DFT results

With PBEsol ΔSCF on r2SCAN+rVV10 geometries, we obtain for an F atom (bonded to C, and to Mo of the surface) of intact adsorbed CF2 on half-monolayer (2×1) phase of O in triply coordinated sites on Mo(110) (adsorbed at a surface density of 0.89 × 10¹⁴ per cm²) (remark: its lab check passed, but had no case like this) a F 1s core-level binding energy relative to E_F (calibrated against one experimental peak) of 685.48 eV.